[r2SCAN meta-GGA] Y6LaSbO12 [R-3] (remark: doubtful: the cell and its end members may not have kept one structure): alloy formation enthalpy from the R-3 parent compounds Y3SbO6 and Y3LaO6 = 9.595 meV atom⁻¹